DFT results

compound, space group, method, remark, result
Hf4Zr2CP5, Cm, MACE-MPA-0 (machine-learned potential), without LO-TO splitting, highest zone-center phonon frequency 427 cm⁻¹
MgAg2, #71, GGA-PBEsol, -, density of states within about 0.2 eV of the Fermi level 0.300 states/eV per atom; mean Fermi velocity 12.26 10⁵ m/s
SrSc2TiO6, R32, GGA-PBEsol, doubtful, hole mass (harmonic mean over directions) 1.569 m_e
HfWN2, #187, SevenNet-0 (machine-learned potential), without LO-TO splitting, highest zone-center phonon frequency 725 cm⁻¹